DFT results

Crystal & Case & Theory & Remark & Formation energy of the Ir vacancy [eV] & Formation energy of the Ir self-interstitial [eV] \\
\hline
Ir self-diffusion along the coincidence interface of Ir(111) with N-terminated TiN(111) & matched at 16:13 surface cells, rotated by 13.9°, TiN strained by 0.8% and 0.8% & RPBE & the same calculation in r2SCAN missed its lab check; an idealized interface & 0.44 & 0.26 \\
Ir self-diffusion along the Σ3 (111)[1-10] symmetric tilt grain boundary in fcc Ir & - & r²SCAN & this method missed its lab check & 1.36 & 9.10 \\